Simulation summary

Compound, Case, Method, Remark, Result
excess Ru atom in non-crystalline Ru70Ta30, "relaxed from the largest voids, mean over sites", r²SCAN, a learned potential made the glass, QB(Ru) at the TS of the lowest-Ea hop -0.47 e; volume assigned to ruthenium by Bader partitioning at the transition state of the lowest-activation-energy hop 15.9 Å³; magnetic moment on Ru at the transition state for the lowest-energy-barrier hop 0.0 μB; closest-atom distance from Ru at the transition state of the lowest-barrier diffusion hop 2.40 angstrom
an isolated pair of neutral Al and Co atoms, "lowest electronic state found, relative to the separate atoms", scalar-relativistic MP2, "not checked against measurements; less sure, as one determinant describes the pair poorly", interaction energy ΔE_int at 1.1 Å 31.60 eV
reaction hfac* → CF3C(O)CC(CF3)O* + H* on Al-terminated θ-CuAl2(001), hfac: hexafluoroacetylacetonate, optB88-vdW//rev-vdW-DF2, the same calculation in rev-vdW-DF2 missed its lab check; the surface itself rearranges; the saddle has no imaginary mode on a rigid slab; a much lower path may exist, activation energy from the adsorbed reactant 2.20 eV
V_O near the a-Al2O3/a-InGa3Zn2O8 interface, "5.2 Å into the amorphous Al2O3 from interface 1, at a site bonded to 4 Al", HSE06, one site in one model, "integrated spin density in charge state +2 0.00 μB; d_min(Al–Al) across the vacancy, q = +2 3.14 angstrom"